Simulation summary

At the DFT-HSE06 level, ε1-Cu3Ge [Pmmn] shows a formation energy of -0.04 eV per atom. According to PBE0, wakefieldite (yttrium vanadate) has a formation energy of -3.18 eV per atom. At the DFT-r2SCAN level, Zr6Ge2Si9P [Cmcm] shows a formation energy of -0.69 eV per atom. According to DFT-r2SCAN, Heusler Pd<sub>2</sub>ScSn has a formation energy of -0.89 eV per atom. According to DFT-r2SCAN, Al<sub>2</sub>GeMgO<sub>6</sub> [R-3] has a formation energy of -2.75 eV per atom. At the DFT-r2SCAN level, As<sub>2</sub>Hf<sub>2</sub>O<sub>9</sub> [Cmce] shows a formation energy of -2.48 eV per atom. At the DFT-r2SCAN level, C<sub>3</sub>TaW<sub>2</sub> [P-62m] shows a formation energy of -0.19 eV per atom. At the DFT-r2SCAN level, Mn<sub>3</sub>NZn<sub>2</sub> [P4<sub>1</sub>32] shows a formation energy of -0.29 eV per atom.